First-principles data

In₄Ir₄Ba₃ (space group I4̄3m, cubic) by r2SCAN => bulk elastic modulus 82 GPa
GaMn₆ZrGe₅ (space group P6̄m2, hexagonal) by r2SCAN => bulk elastic modulus 138 GPa